How well do first-principles methods describe Mg5Tl2 (Ibam)?

Density. Calculations give 5.48 g/cm³ with r²SCAN. Experiment gives 5.43 g/cm³ (Mg5Ga2 type, powder, X-ray density).

Debye temperature. Calculations give 221 K with r²SCAN. Measurements give 125 K (orthorhombic, resistivity).